DFT results

crystal & functional & calculated widest gap near the Fermi level [eV] & calculated gap between filled and empty levels [eV] \\
\hline
alpha-AlNaO$_2$ & r2SCAN+D3(BJ) & 6.057 & 6.057 \\